Computed values

anatase TiO2 [I41/amd], F on O's site next to N on O's site, charge 0
functional: DFT-r2SCAN
remark: such values missed their lab check, which had only other elements
Ti 2p binding energy shift relative to defect-free bulk in the initial-state approximation (single atom 1.5 Å from the defect centre): -0.61 eV
Ti 2p binding energy shift relative to defect-free bulk in the initial-state approximation (single atom 1.6 Å from the defect centre): -0.40 eV
Ti 2p binding energy shift relative to defect-free bulk in the initial-state approximation (single atom 3.1 Å from the defect centre): -0.39 eV
Ti 2p binding energy shift relative to defect-free bulk in the initial-state approximation (single atom 3.2 Å from the defect centre): -0.08 eV